DFT results

A neutral Cl vacancy in AlCl3 [R-3] (32-atom cell) was studied in rVV10, where its computed widest DOS gap near the Fermi level EF equals 2.684 eV and its computed E_LUMO − E_HOMO equals 0.946 eV.
Within r2SCAN meta-GGA, Ga4BAs3Sb2 [R3m] is found to have an E_form of -0.2 eV atom⁻¹.
The (100) facet of CuLuAs2 [P4/nmm] (7.6 Å film) was studied in vdW-DF (remark: doubtful), where its work function Φ equals 4.1 eV.
Within r2SCAN+D3(BJ), the point defect I_Te (6-fold site) in Sb8Te3 [C2/m] (1 in 9) is found to have a ΔE_sub of 0.1 eV.
Sn substituting for In in LiCd2InTe4 [I-42m] (1 in 4) was studied in r2SCAN meta-GGA (remark: doubtful: the moment doesn't fit the electron count, so bands are partly filled on this k-mesh), where its M_tot per cell equals 0.502 μB and its maximum local spin moment equals 0.075 μB.
The (11-20) facet of La3Ba [R-3m] (11.2 Å film) was studied in HISS+SOC (remark: doubtful: it includes the strain energy of another functional's geometry), where its E_surf equals 0.6 J m⁻².
Within MACE-MPA-0 (machine-learned potential), the (10-10) facet of In2V4CN [P-3m1] (12.9 Å film) is found to have an E_surf of 1.9 J m⁻².
Within DFT (PBEsol), BeCs2O2 [C2/m] is found to have an E_form of -1.9 eV atom⁻¹.
Within rMS-RPBEl, NiPtS4 [P2/m] (remark: doubtful: it includes the strain energy of another functional's geometry) is found to have an E_form of -0.1 eV atom⁻¹.
The (11-20) facet of ordered Zr0.5Ti1.5CS [P3m1] (8.1 Å film) was studied in PET-OMat-S (machine-learned potential), where its E_surf equals 2.1 J m⁻².
Pt3Ag5Ta [Imm2] was studied in TM (remark: doubtful: the cell and its end members may not have kept one structure), where its ΔE_mix vs. I4/mmm TaPt8 and I4/mmm TaAg8 equals -73.17 meV/atom.
Within DFT (PBEsol), the point defect S_Cl in CoAgRb2Cl6 [Fm-3m] (1 in 24) is found to have a M_tot per cell of 3 μB and a maximum local spin moment of 1.848 μB.
The (110) facet of Zn2AgPd [P4/mmm] (4.0 Å film) was studied in HSE06 hybrid DFT, where its work function Φ equals 4.4 eV.
A neutral Pd vacancy in Ba3PdSn3 [P-1] (28-atom cell, from the pure elements) was studied in HSE06 hybrid DFT (remark: doubtful: it includes the strain energy of another functional's geometry), where its E_form equals 1.9 eV.
The neutral point defect Vac_Co (next to 4 Fe, 2 Ni and 6 Pt) in Ni4Pt3Co2Fe3 [Pm] (24-atom cell, from the pure elements) was studied in HSE06 hybrid DFT (remark: doubtful: it includes the strain energy of another functional's geometry), where its E_form equals 1.6 eV.
Within DFT (PBEsol), ScPd6Ga2 [C2/m] is found to have an E_form of -0.7 eV atom⁻¹.
The (001) facet of PdRu6Nb5 [Immm] (12.7 Å film) was studied in HSEsol (remark: doubtful: it includes the strain energy of another functional's geometry), where its E_surf equals 3.0 J m⁻².
The (010) facet of Pd3Pt4 [Immm] (7.8 Å film) was studied in DFT (PBEsol), where its E_surf equals 2.1 J m⁻².
Within optB86b-vdW+U, PuOCl [P4/nmm] is found to have a maximum local spin moment of 5.088 μB.
The (010) facet of Ru2Zr3Si4 [C2/m] (8.0 Å film) was studied in r2SCAN meta-GGA, where its E_surf equals 2.1 J m⁻².
In the lab, MgBi2O6 (P42/mnm) shows an optical gap of 1.61 eV (diffuse reflectance). MgBi2O6 [P42/mnm] was studied in CAM-B3LYP, where its computed widest DOS gap near the Fermi level EF equals 3.850 eV and its computed E_LUMO − E_HOMO equals 3.850 eV.
The (100) facet of NaRbS [P4/nmm] (9.3 Å film) was studied in DFT (PBEsol), where its E_surf equals 0.4 J m⁻².
Within PET-OMAD-S (machine-learned potential), the point defect Si_C in Sc2MgCSb [P2/m] (1 in 6) is found to have a ΔE_sub of 2.0 eV.
Within PET-OMAD-S (machine-learned potential), In2Rh3Mg [Cmmm] is found to have an average volume per atom of 16 A^3/atom.
The neutral point defect Vac_Cl in MnPbAg2Cl6 [R-3] (30-atom cell) was studied in HSE06 hybrid DFT (remark: doubtful), where its computed widest DOS gap near the Fermi level EF equals 1.501 eV.
The (100) facet of CuNi3 [Imm2] (6.1 Å film) was studied in HSE06 hybrid DFT, where its computed band-gap energy equals 0.0 eV.
Within HSE06 hybrid DFT, FeN2 [Pnnm] is found to have a DOS within ~0.4 eV of EF of 0.184 states/eV per atom.
Within r2SCAN meta-GGA, the neutral point defect Vac_As in Ga4NP2As [P3m1] (32-atom cell) is found to have a DOS within ~0.4 eV of EF of 0.095 states/eV per atom.
Within r2SCAN meta-GGA, a neutral In vacancy in Mg3La3AuIn2 [P31m] (27-atom cell) is found to have a mean radial shift ⟨Δr⟩ of the defect's first neighbours (negative if inward) of 0.013 Å and a largest host-atom relaxation distance of 0.121 Å.
Within PET-MAD-S 1.6 (machine-learned potential), the neutral point defect Vac_La in Sn3AlIr4La2 [P-4m2] (30-atom cell, from the pure elements) is found to have an E_form of 4.1 eV.
ordered Hf0.5Zr0.5Se0.25S0.75Te [Cm] was studied in r2SCAN+D3(BJ), where its computed band-gap energy equals 0.0 eV.
The (110) facet of GaCo2Ir [F-43m] (8.2 Å film) was studied in MACE-MPA-0 (machine-learned potential), where its E_surf equals 1.7 J m⁻².